Calculated properties

crystal	system	method	remark	lattice constant (fixed at the lone layer's with this strain) [Å]	change in the electrostatic potential step (vacuum above minus below) [mV]	switchable 2D polarization (half the magnitude of the change in the vertical dipole per area) [pC/m]	2D elastic constant C11 of one layer [N/m]	2D elastic constant C12 of one layer [N/m]
parallel bilayer MoS2 on the sliding pathway with initial state AbA BcB and final state AbA CaC	at +2% biaxial strain, sites lettered from the bottom, anions in capitals	optB86b-vdW	not checked against measurements	3.224	132.0	0.584	120.0	28.8